crystal; case; functional; remark; result
AlN(0001) with every outermost Al atom capped, 75% by NH2 and 25% by NH3; HfCl4 adsorbed, 1.00 nm² cell, gas at 10 Pa; transition-state theory on optB88-vdW//r²SCAN+rVV10; "not checked against measurements; the polar slab has an unscreened field"; log10 of the equilibrium fractional coverage by the intact molecule, ignoring reactions (250 °C) -1.2
Mo (110), bare; "reaction MoO2(acac)2 → MoO2(acac)2* (between the inhibitors; MoO2(acac)2 = bis(acetylacetonato)dioxomolybdenum) at a full inhibitor layer of bis(dimethylamino)dimethylsilane (bound by SiMe2(NMe2)2 → SiC6H17N2* + ½ H2; 2.0 per nm²), 1.54 nm² cell"; rev-vdW-DF2//r²SCAN+rVV10; "not checked against measurements; the adsorbed precursor is ionized, so this holds only at about one per cell; the inhibitors move aside, over an unknown barrier; the top may be a constrained point on the way into the layer"; activation barrier (from the adsorbed state) 1.38 eV